{"compound": "GaN", "system": "S-for-N substitution next to a P-for-N substitution, defect charge +1, C1 point symmetry", "method": "PBEsol at r2SCAN's lattice", "mean distance from P to 4 Ga neighbours (for the defect's P) [Å]": 2.198}